| formula | symmetry | system | theory | remark | result |
|---|---|---|---|---|---|
| InGaAlAs3 | P3m1 | (11-20) surface, 4.2 Å film | r²SCAN | - | ionisation energy 5.61 eV |
| GdScO<sub>3</sub> (100) surface | Pnma, #62 | 5.8 Å slab | PBE | - | average nearest-neighbor distance 2.053 Å; extent of the slab's atomic coordinates along the surface normal 4.647 Å; minimum nearest-neighbour distance 1.980 Å |
| SnSi7 | Pmm2 | As substituting for Sn, 1 in 4 | PBE | - | computed largest spacing between adjacent energy levels near the Fermi level 0.233 eV; computed electronic gap between occupied and empty levels 0.000 eV |
| ordered Ge<sub>0.4</sub>Si<sub>0.6</sub> | C2/m, #12 | bismuth substituting for germanium (BiGe) (next to 4 Ge), 1 of 12 replaced | PBE+rVV10L | doubtful: it includes the strain energy of another functional's geometry | substitution energy 1.48 eV |